## NaO₆Pb₂Sc (R3), +0.5% (101̄0) biaxial strain
r2SCAN results
volume: 13.4 Å³/atom